* CCl3F3Si [C2/m, #12]: r2SCAN+D3(BJ) calculated band gap 6.83 eV
* SbSO [I4/mmm, #139], same cell size and shape as SbSeO: DFT-HSE06 calculated band gap 0.85 eV
* Co2SbPO6 [Cmcm, #63]: DFT-PBEsol (remark: not the ground state) energy of formation -1.41 eV per atom
* YSc2Te3 [P-3m1]: DFT-r2SCAN volume 26.8 Å³ per atom
* FeAuClBr3 [P1, #1]: r2SCAN+D3(BJ) largest spin moment on one atom 3.808 μB
* TiPtSe2Te2 [P3m1], +1.5% uniaxial strain along [1-100]: r2SCAN+D3(BJ) volume 24.6 Å³ per atom
* NaScAg2Cl6 [R3], at 6 GPa: optPBE-vdW volume 21.3 Å³ per atom
* strontium lanthanum copper germanide SrLaCu2Ge12 [I4/mmm, #139], (100) biaxial strain, ε = -0.5%: DFT-r2SCAN volume 20.5 Å³ per atom